Calculated properties

An O atom (bonded to 2 In and 2 Zn; 2.86 Å from the defect) at an O vacancy holding one H (charge -1; as H on metal; the missing O was bonded to 2 In, 1 Ga and 1 Zn; nearest metals In at 1.3 Å, In at 2.1 Å, Ga at 2.3 Å, Zn at 2.7 Å and Ga at 3.4 Å) in amorphous InGaZnO4 (cooled at 3 K/ps) was studied in DFT (r2SCAN) (remark: not checked against measurements; a learned potential made the glass; metals trap two of the electrons, and in HSE06 such forms are almost never as stable as charge +1; without the cell's charged background, about 0.2 eV higher per unit of positive charge; with the core hole its sign may differ), where its initial-state O 1s binding-energy shift (relative to its element's mean in the defect-free film) equals -0.47 eV and its initial-state O 1s binding-energy shift (relative to the same atom without the defect) equals 0.01 eV.
Within DFT (r2SCAN), an O atom (bonded to 3 In; 2.42 Å from the defect) at interstitial H (charge +1; as a hydroxyl; nearest metals In at 2.5 Å, In at 2.6 Å, In at 2.7 Å, In at 2.8 Å and In at 3.0 Å) in In2O3 with an amorphous structure (remark: not checked against measurements; a learned potential made the glass; without the cell's charged background, about 0.2 eV higher per unit of positive charge; with the core hole its sign may differ) is found to have an initial-state O 1s binding-energy shift (relative to its element's mean in the defect-free film) of -0.16 eV and an initial-state O 1s binding-energy shift (relative to the same atom without the defect) of -0.02 eV.